Compound & Space group & Functional & Bulk modulus [GPa] \\
\hline
Sr4Li3AgAs4 & Imm2, #44 & r²SCAN & 46 \\
ZrMnZn4 & F-43m, #216 & GGA-PBEsol & 124 \\
CdBeSe2 & I-42d, #122 & r²SCAN & 64 \\
Sr3BAsO3 & P63/mmc, #194 & SevenNet-l3i5 (machine-learned potential) & 56 \\
SrMgTl2Cl6 & R-3 & HSE & 24 \\
V3Te2 & I4/mmm, #139 & rVV10 & 59 \\
AuAsCO & P21/m & rVV10 & 14 \\
TiCu2Al3 & P4/mmm & GGA-PBEsol & 128 \\